First-principles data

formula & space group & system & functional & remark & result \\
\hline
a-In–Ga–Zn–O with cation ratio In:Ga:Zn = 3:2:1 & - & O atom (bonded to 1 In and 2 Ga at 1.78 to 2.09 Å), defect-free, quenched sample 8 & r²SCAN with semicore states & such values missed their lab check; a learned potential made the glass & quadrupole coupling C_Q of ¹⁷O 5.04 MHz \\
bare MgO(100) & - & F atom (in FN; bonded to N, and to Mg of the surface) of reacted NF3 (split into FN (on Mg and O) and 2 × F (on Mg)), coverage 0.71 per nm² & PBEsol ΔSCF on r²SCAN+rVV10 geometries & its lab check passed, but had no case like this; other products may be lower; less sure, as electrons probably drifted into a level that the hole pulls down & core-level F 1s binding energy (from the vacuum level of the adsorbate-free surface, calibrated to one measured line) 689.47 eV \\
HfSiO4 & I41/amd & Fe on Hf's site, charge -1, spin 5/2, about D2d symmetry, nucleus: O with 1 Si at 1.62 Å, 1 Fe at 2.07 Å and 1 Hf at 2.23 Å, 2.07 Å from the atom with the most spin, mean of 4 alike & PBEsol on HSE06 geometries & - & isotropic ¹⁷O hyperfine coupling a -15.2 MHz; axial ¹⁷O hyperfine coupling b (A∥ = a + 2b) -2.23 MHz; net spin on the atom (in its Voronoi cell) 0.101 electrons \\
amorphous indium-zinc oxide (1:3 In:Zn) & - & Zn atom (bonded to 4 O at 1.90 to 2.03 Å) (the 3rd highest in coupling of 4 such), defect-free, quenched sample 5 & LAK on r²SCAN geometries & such values missed their lab check; a learned potential made the glass; the sign means little, as η is near 1 & quadrupole coupling C_Q of ⁶⁷Zn -22.5 MHz \\
sublimation 1/2 Al2(C5H10N)2(Me)4(s) → AlC7H16N(g) (C5H10N has SMILES [NH-]C1CCCC1) & - & molecular crystal, space group P41212, 4 formula units per primitive cell & rev-vdW-DF2 & this method missed its lab check on differences between like compounds & change in zero-point energy on sublimation -6.8 kJ/mol \\
alpha-Al2O3 & R-3c & Ga on Al's site next to a vacancy of Al, charge -1, spin 1, about C1 symmetry, nucleus: Al with 6 O at 1.89 to 1.94 Å, part of the defect, 3.74 Å from the atom with the most spin & hybrid DFT (HSE06) & the isotropic part lacks core polarization & principal ²⁷Al hyperfine value (smallest in size) 0.23 MHz; principal ²⁷Al hyperfine value (middle in size) -0.55 MHz; principal ²⁷Al hyperfine value (largest in size) -0.68 MHz \\
a-In–Ga–Zn–O with cation ratio In:Ga:Zn = 1:1:2 & - & O atom (of a hydroxyl; neighbours Ga at 1.85 Å (which has 4 O), Zn at 1.97 Å (4 O); H at 0.996 Å; 1.0 Å from the defect) at interstitial H (charge -1; as a hydroxyl; nearest metals Ga at 2.3 Å, Zn at 2.5 Å, Ga at 2.5 Å, Ga at 2.8 Å and Zn at 3.0 Å) & HSE06 ΔSCF on r²SCAN geometries & a learned potential made the glass; metals trap two of the electrons, and in HSE06 such forms are almost never as stable as charge +1; includes a lasting rearrangement of the glass; without the cell's charged background, about 0.2 eV higher per unit of positive charge & core-level O 1s binding-energy shift (relative to its element's mean in the defect-free film) 1.17 eV \\
reaction AlH3(N(CH3)3)* → AlH3* + N(CH3)3* on Mo(110) precovered with 2.3 (Cp) per nm² & - & 1.75 nm² cell & harmonic transition-state theory on optB88-vdW//rev-vdW-DF2 & the same calculation in rev-vdW-DF2 missed its lab check on clean surfaces' barriers; it may split as it lands; may be too fast, as any rise to the separated fragments isn't counted & log10 of the forward rate constant in s⁻¹ (200 °C) 4.7; log10 of the forward rate constant in s⁻¹ (300 °C) 6.3; log10 of the forward rate constant in s⁻¹ (400 °C) 7.4 \\
clean Ag(111) & - & ordered monolayer of the thiol C12H23F3S (R-SH → RS* + ½ H2, R = 12,12,12-trifluorododecyl), 3.97 molecules per nm², 2 per cell & rev-vdW-DF2 & this kind of calculation missed its lab check; without the metal adatoms that real thiolates bind & monolayer thickness (from the uncoated surface's top atom to the molecules', not counting H) 13.6 Å \\
clean Al(111) & - & ordered monolayer of the carboxylic acid C12H24O3 (R-COOH → RCOO* + ½ H2, R = 11-hydroxyundecyl), 3.63 molecules per nm², 1 per cell & BEEF-vdW on rev-vdW-DF2 geometries & this kind of calculation missed its lab check; such changes were mostly too negative; a thicker slab binds a little more weakly & change in work function on coating -1.18 eV \\
SiH4 adsorbed on Si-terminated TaSi2(10-12) precovered with 7.9 CH3 per nm² & - & 1.53 nm² cell & rev-vdW-DF2 & this method missed its lab check on clean surfaces; the surface itself rearranges; the layer rearranges into a higher form than its reference, and a lower one may exist; it may split as it lands; the layer has a lower arrangement that the search missed & adsorption energy (negative if bound) -0.81 eV \\
GaN(10-10), with one F on each top Ga and one H on each top N & - & etch step *GaF + *NH + HF(g) + HF(g) → *GaF-F + *NH-H + HF(g) (HF splitting its H-F bond over GaF and NH, with a second HF as the proton's relay), 0.99 nm² cell & r²SCAN+rVV10 & not checked against measurements; a higher saddle may lie on the way; a lower path may exist; the saddle covers only a later part of the step; the saddle covers only part of the step & reverse barrier (from the adsorbed products) 0.26 eV \\